Calculated properties

Within PET-MAD-S 1.6 (machine-learned potential), Hg5S4Se (R3m) is found to have an elastic constant C44 of 10.46 GPa.
Within DFT-PBE, Pb2SnTiO6 (I4mm) is found to have a mean electron mass of 0.73 electron masses.
Within DFT-PBE, Sr2CaO3 (P-3m1) (+2.4% biaxial strain in the (0001) plane) is found to have a volume of 17 Å³ per atom.
α-lead(II) orthovanadate (C2) was studied in DFT-PBEsol, where its energy of formation equals -2.0 eV per atom. As measured, Pb3V2O8 (P21/c) has a formation enthalpy of -2374 kJ/mol (298 K).
MnFe2Co2Ni7 (P-4m2) was studied in MEAM (force field) (remark: without LO-TO splitting), where its top optical phonon equals 300 cm⁻¹.
Within DFT-r2SCAN, HfTi3O8 (Pmmm) ([010] axis strained uniaxially by +0.8%) is found to have a longest distance from Ti to its first shell of neighbours of 2.026 Å and a mean transverse strain of -0.117 %.
GeSiO4 (P-6m2) was studied in DFT-r2SCAN, where its mean electron mass equals 0.54 electron masses.
Within PET-OMat-S (machine-learned potential), HfWO5 (C2/m) (Cm order with 71% unlike pairs) is found to have an energy relative to the Pm order of -42.83 meV/atom.
Within SevenNet-l3i5 (machine-learned potential), Co4MgGe (P-6m2) is found to have an energy of formation of 0.0 eV per atom.
wurtzite indium monophosphide (+2% uniaxial deformation along [0001], cell otherwise fixed) was studied in GFN1-xTB (tight binding), where its energy relative to the unstrained cell equals 3.964 meV/atom and its uniaxial stress, positive in tension equals 2.391 GPa.
Within DFT (LDA), MnNi2O3 (P-3m1) is found to have a net moment of 1.1 μB per atom.
CoPtPdRu (Pmmm) (with the lattice vectors of CoPtPdNi) was studied in DFT-PBE, where its mean distance to the nearest neighbour equals 2.637 Å and its mean distance from the Ru site to its 12 nearest neighbours equals 2.667 Å.